First-principles data

zincblende AlSb | r2SCAN+D3 | E_form: -0.23 eV/atom [experiment: formation enthalpy -50.2 kJ/mol, or -0.26 eV/atom]
cesium silver titanium sulfide Cs2Ag2TiS4 (No. 132) | HSE06 | theoretical min. direct gap: 2.99 eV
HLiO (No. 129) | HSEsol | theoretical min. direct gap: 5.91 eV
hexagonal B2Mg | revPBE+D3 (remark: without LO-TO splitting) | highest phonon wavenumber at q = 0 (without LO–TO splitting): 706 cm-1